Calculated properties

Compound	Symmetry	System	Functional	Remark	Result
oxygen-deficient HfO2 in the antipolar Pbca phase, with 1.56% of oxygen sites empty and no charge compensation	-	pseudomorphic to the polar phase's (001) plane biaxially strained by 0%, adopting its own minimum-energy orientation, Hf32O63 cell	HSE06 on r2SCAN+rVV10 geometries	not checked against measurements	highest filled level relative to the polar Pca21 film's (aligned at the anions) -0.02 eV; lowest empty level relative to the polar Pca21 film's (aligned at the anions) 0.00 eV
a-Ga-Zn-O (cation ratio Ga:Zn = 1:2)	-	Zn atom (bonded to 4 O; 3.95 Å from the defect) at an O vacancy with one H 3.9 Å away (charge -1; as H on metal; the missing O was bonded to 1 Ga and 3 Zn; the metals nearest to the vacant site are Zn at 1.5 Å, Zn at 1.6 Å, Zn at 1.8 Å, Zn at 2.0 Å and Zn at 3.3 Å)	LAK on r2SCAN geometries	such values missed their lab check; a learned potential made the glass; metals trap two of the electrons, and in HSE06 such forms are almost never as stable as charge +1	quadrupole coupling C_Q of ⁶⁷Zn 23.4 MHz
surface reaction Al(N(CH3)2)F(ads) → Al(N(CH3)2)(ads) + F(ads) on NiAl(100) with Al termination	-	-	RPBE//rev-vdW-DF2	-	activation barrier from the adsorbed reactant 0.72 eV
α-quartz SiO2	P3221	P on Si's site next to Sn on Si's site, net spin 0 μB at charge +1 and 1 μB at charge 0	HISS	one vibration describes it poorly; such barriers missed their lab check, and real ones can be far lower	Marcus capture barrier (hole capture at charge 0) 1.53 eV
clean Ag(111)	-	ordered monolayer of the phosphonic acid C7H9O3P (R-PO(OH)2 → RPO3H* + ½ H2, R = benzyl), Γ = 4.63 molecules nm⁻², 2/cell	BEEF-vdW on rev-vdW-DF2 geometries	not checked against measurements	reaction energy per molecule (from the uncoated surface and the gas, negative if favourable) -0.97 eV; work function of the uncoated surface 4.65 eV
bare Mo(110)	-	band of the skeletal bend at CH bonded to two C and Co (mixed with the antisymmetric Co-C stretch of CH bonded to two C and Co; 2 modes per cell) at the reacting site after the step CoCp(CO)2 → Co(C5H5)(CO)* + CO*, 1.1 nm² cell	r2SCAN+rVV10	the product may have lower forms	share of the named motion in the band 70 %
N2 adsorbed on Al/Cu-terminated η2-CuAl(001) (axes b < c < a)	-	-	rev-vdW-DF2	-	shortest bond from adsorbate N to surface Al 2.05 Å; N-N bond length within the adsorbate 1.11 Å
the gas-phase protolysis VCl4 + HCOOH → V(HCOO)Cl3 + HCl	-	-	collision-limit rate theory on ωB97M-V//ωB97X-D3(BJ)	this method missed its lab check on rates; no saddle was found, and the real rate may be far lower; a second search found a slower path, over a saddle	log10 of an upper bound on the rate constant in cm³ molecule⁻¹ s⁻¹ (100 °C, high-pressure limit) -12.6; log10 of an upper bound on the rate constant in cm³ molecule⁻¹ s⁻¹ (200 °C, high-pressure limit) -12.0; log10 of an upper bound on the rate constant in cm³ molecule⁻¹ s⁻¹ (300 °C, high-pressure limit) -11.5; log10 of an upper bound on the rate constant in cm³ molecule⁻¹ s⁻¹ (400 °C, high-pressure limit) -11.2
Ni(dmap)2 adsorbed on Ni/Si-terminated NiSi(111) precovered with 2.6 N(CH3)2 per nm²	-	1.54 nm² cell, dmap: 1-dimethylamino-2-propoxide	optB88-vdW//rev-vdW-DF2	the same calculation in rev-vdW-DF2 missed its lab check on clean surfaces; the layer rearranges into a higher form than its reference, and a lower one may exist	adsorption energy (negative if bound) -2.93 eV
orthorhombic hafnium dioxide	Pca2_1, #29	defect pair of an interstitial H atom and Ti at the Hf position, C1-symmetric defect with net charge +1	RPBE at r2SCAN's lattice	-	bond length H-O (at the defect) 0.984 Å; distance H···O (to the nearest acceptor that the defect's H faces) 1.79 Å
H/Ru(0001) (1 ML, fcc hollow)	-	intact adsorbed aniline, adsorption density 0.99 nm⁻²	r2SCAN on r2SCAN+rVV10 geometries	-	work function with the adsorbate 4.79 eV
Ge (Fd-3m) with O on 1.56% of the Ge sites (6.8×10²⁰ cm⁻³)	-	periodic array of neutral dopants, at the undoped r2SCAN lattice, site symmetry mm2, no spin-orbit coupling, conduction band edge taken at L	r²SCAN	not checked against measurements; another form is close in energy, and other methods may prefer it; its carriers are neither clearly free nor bound	shift on doping of the fourth-lowest level into which the conduction band edge splits 0.203 eV; spectral weight of the fourth-lowest level into which the conduction band edge splits 26 %
*Ir(CH2CHCH2)(CO)3 → *Ir(CH2CCH2)(CO)3 + *H on CH2CHCH2*-precovered Ir(211), 2.2 CH2CHCH2* nm⁻²	-	lateral cell area: 1.82 nm²	harmonic transition-state theory on optB88-vdW//rev-vdW-DF2	the same calculation in rev-vdW-DF2 missed its lab check on clean surfaces' barriers; may be too fast, as any rise to the separated fragments isn't counted	log10 of the reaction probability per collision from the gas (300 °C, if the layer doesn't block it) 0.0
bare Cu(100)	-	ordered monolayer of the sulfonic acid C6H6O3S (R-SO3H → RSO3* + ½ H2, R = phenyl), 5.26 molecules per nm², 2 per cell	BEEF-vdW on rev-vdW-DF2 geometries	this kind of calculation missed its lab check; such changes were mostly too negative	change in work function on coating -1.57 eV
the reaction SiCl3F* → SiCl2F* + Cl* on Co/Si-terminated CoSi2(110)	-	-	harmonic transition-state theory on RPBE//rev-vdW-DF2	the reactant is unbound in this method, so this means little	log10 of the forward rate constant in s⁻¹ (200 °C) 4.1; log10 of the forward rate constant in s⁻¹ (300 °C) 5.5; log10 of the forward rate constant in s⁻¹ (400 °C) 6.5
4H-silicon carbide	-	defect pair of an interstitial O atom and Be at the Si position, 4H polytype, charge -1, spin 1/2, on the quasi-cubic site of Si, about Cs symmetry, nucleus: Si with 4 C at 1.81 to 1.88 Å, 1.81 Å from the atom with the most spin, mean of 2 alike	PBEsol on HSE06 geometries	the isotropic part lacks core polarization	isotropic ²⁹Si hyperfine coupling a 25.8 MHz; axial ²⁹Si hyperfine coupling b (A∥ = a + 2b) 0.73 MHz
bare Ti(0001)	-	surface Ti atom (bonded to H and 9 Ti; level with the adsorbate-free surface's top heavy atom; one of 2 alike) beside reacted EtSH (split into C2H5S (on Ti) and H (on Ti)), coverage 0.84 per nm²	PBEsol ΔSCF on r2SCAN+rVV10 geometries	its lab check passed, but had no case like this; other products may be lower	core-level Ti 2p3/2 binding energy (from the Fermi level, calibrated to one measured line) 453.66 eV; core-level Ti 2p3/2 binding-energy shift (relative to the substrate's own line) -0.07 eV
single Nb-for-Al substitution 4.3 Å under the mixed Al–Rh termination of RhAl(110)	-	-	BEEF-vdW on rescaled rev-vdW-DF2 geometries	the same calculation in rev-vdW-DF2 missed its lab check on pure metals	substitution energy (Nb taken from solid Nb, Al returned to solid Al) 1.85 eV
the reaction Si2H6* → SiH3SiH2* + H* on Si-terminated Mo3Si(110) precovered with 17.0 O per nm²	-	1.35 nm² cell	harmonic transition-state theory on optB88-vdW//rev-vdW-DF2	the same calculation in rev-vdW-DF2 missed its lab check on clean surfaces' barriers; the surface itself rearranges; the layer rearranges into a lower form than its reference; it may split as it lands; the layer has a lower arrangement that the search missed; the barrier may be too high, as the path starts above the reactants' lowest state; counts from the reactant's rearranged layer; the top may be too high, as its layer is in a higher form than the reactant's; the search may have missed a lower arrangement of the layer; may include a further rebuilding of the surface	log10 of the forward rate constant in s⁻¹ (200 °C) -34.6; log10 of the forward rate constant in s⁻¹ (300 °C) -26.4; log10 of the forward rate constant in s⁻¹ (400 °C) -20.6
rutile (titania)	-	Tc at the Ti position, spin-polarized, total moment 1 μB at charge state +2 and 2 μB at charge state +1	HISS	depends on the cell's size; such barriers missed their lab check, and real ones can be far lower	Marcus capture barrier (electron capture at charge +2) 0.61 eV
hydroxylated monoclinic ZrO2(-111), with 4.5 bridging OH per nm²	-	N atom (in C6H16HfN2; bonded to 2 C and Hf, and to Zr of the surface) of the adsorbed product of the step O-H* + O-Hf(NEtMe)3* → (O)2Hf(NEtMe)2* + HNEtMe (earlier: Hf(NEtMe)4 binds at O-H and loses NEtMe as HNEtMe), coverage 0.75 per nm²	r2SCAN ΔSCF on r2SCAN+rVV10 geometries	not checked against measurements; the product may have lower forms	core-level N 1s binding-energy shift (relative to N bonded to 2 C and Hf in gaseous Hf(NEtMe)4) -0.31 eV; initial-state part of the N 1s shift (relative to N bonded to 2 C and Hf in gaseous Hf(NEtMe)4) 0.73 eV; final-state (screening) part of the N 1s shift (relative to N bonded to 2 C and Hf in gaseous Hf(NEtMe)4) -1.04 eV
cluster of 6 Mg atoms on the bare GaAs(110) surface	-	lowest-lying isomer found, unreacted with the support	PBEsol	the same calculation in r2SCAN+rVV10 missed its lab check; a larger cell may hold a lower, longer shape; the flat form isn't level	energy to split into adsorbed clusters of 4 and 2 atoms 0.77 eV
a-In–Ga–Zn–O with cation ratio In:Ga:Zn = 1:3:6	-	Ga atom (bonded to 4 O; 3.25 Å from the defect) at an O vacancy holding one H (charge +1; as H on metal; the missing O was bonded to 1 Ga and 3 Zn; nearest metals Ga at 1.8 Å, Zn at 2.0 Å, Zn at 2.3 Å, Zn at 2.8 Å and Ga at 3.4 Å)	HSE06 on r2SCAN geometries	such values missed their lab check; a learned potential made the glass	quadrupole coupling C_Q of ⁷¹Ga 18.8 MHz
the reaction SiH3CH3* → CH3* + SiH3* on Si-terminated IrSi(011) (axes b < a < c) precovered with 2.5 CH2CHCH2 per nm²	-	1.57 nm² cell	RPBE//rev-vdW-DF2	the reactant is unbound in this method, so this means little	activation barrier from the adsorbed reactant 2.72 eV
diamond cubic silicon	-	defect pair of an interstitial H atom and a substitutional Se dopant, charge 0, spin 1/2, about C3v symmetry, nucleus: Si with 1 H at 1.53 Å and 3 Si at 2.33 Å, 4.59 Å from the atom with the most spin	PBEsol on HSE06 geometries	the cell is far too small for this state	net spin on the atom (in its Voronoi cell) 0.007 electrons
a-ZrF4	-	reaction ZrBr3* + F* → Zr vacancy + ZrFBr3(g) at a top Zr atom (originally bonded to 6 F), A = 1.39 nm² per surface cell	r2SCAN+rVV10	not checked against measurements; a state may be metastable; one site of one small amorphous model	desorption energy of the etch product 1.75 eV
a-In-Ga-O (cation ratio In:Ga = 1:5)	-	O atom (neighbours Ga at 1.78 Å (which has 5 O), Ga at 1.78 Å (4 O); 3.88 Å from the defect) at an O vacancy (charge 0; the missing O was bonded to 2 In and 2 Ga; nearest metals Ga at 1.0 Å, Ga at 2.2 Å, In at 2.2 Å, In at 2.8 Å and Ga at 3.2 Å), spectral broadening 1 eV, measured ZnO peak used as the energy calibration standard	r2SCAN with half a core hole	not checked against measurements; a learned potential made the glass	peak cross-section of the O K-edge absorption (1st of 3 peaks) 0.98 Mb; peak cross-section of the O K-edge absorption (2nd of 3 peaks) 1.12 Mb; peak cross-section of the O K-edge absorption (3rd of 3 peaks) 0.53 Mb
amorphous Al2O3 sandwiched between TaN(001) electrodes with 4.8 additional O atoms/nm²	-	O atom (bonded to 3 Al at 1.77 to 2.11 Å; 2.1 Å from the defect's centre; 3.4 Å into the amorphous Al2O3 from the electrode's outer plane) at an O vacancy (2.0 Å into the amorphous Al2O3 from the electrode's outer plane) in a stack	r2SCAN ΔSCF	atoms' shifts narrowly missed their lab check; one small model of the interface; the stack has a lower, rebuilt form; includes a wider rearrangement of the stack; the oxide's binding energies are probably too high	core-level O 1s binding energy (from the Fermi level, calibrated to one measured line) 532.00 eV
otherwise clean Si0.25Ge0.75(001)-2×1	-	band of the bend of SiH bonded to two Ge and Si (the higher in wavenumber of 2 such; one mode per cell) at the reacting site before the step Cl* + H* → HCl(g) (at neighbouring atoms of two dimers in one row (Si-Cl and Si-H)), A_cell = 2.5 nm²	rev-vdW-DF2	-	harmonic wavenumber 579 cm-1
TaN	Fm-3m	free-standing 1.14 nm thick (111) film, 9 atomic layers, both faces Ta-terminated, 300 K, current along [1-21]	RPBE on rescaled r2SCAN geometries	not checked against measurements	ballistic conductance per width (Fermi level shifted by -0.2 eV) 12.0 G₀/nm; ballistic conductance per width (Fermi level shifted by -0.1 eV) 13.6 G₀/nm; ballistic conductance per width (Fermi level shifted by +0.1 eV) 13.9 G₀/nm; ballistic conductance per width (Fermi level shifted by +0.2 eV) 14.4 G₀/nm
cubic BN (F-43m) with Cd on 3.12% of the B sites (2.7×10²¹ cm⁻³)	-	periodic array of neutral dopants, at the undoped r2SCAN lattice, no spin-orbit coupling	HSE06 on r2SCAN geometries	not checked against measurements	calculated band gap of the undoped host 5.785 eV
W	Im-3m	ordered alloy with Ge on 1 of 16 W sites, neutral W15Ge cell of symmetry Pm-3m, in tension along [100], other stresses relaxed	r²SCAN	-	distance between the W-W neighbours that the load stretches most (at 12.5% tensile strain) 3.598 Å; distance between the W-W neighbours that the load stretches most (at 15% tensile strain) 3.668 Å; distance between the W-W neighbours that the load stretches most (at 16.2% tensile strain) 3.704 Å; distance between the W-W neighbours that the load stretches most (at 17.5% tensile strain) 3.731 Å